{"compound": "zinc-blende CdTe", "space_group": "F-43m", "system": "Cd on Te's site, charge 0, atom: Te with 4 Cd at 2.81 to 3.56 Å, 2.4 Å from the defect", "method": "HSE06 ΔSCF on r2SCAN geometries", "remark": "such values missed their lab check, which had only other elements", "ΔBE(Te 3d) vs. defect-free bulk [eV]": -0.21}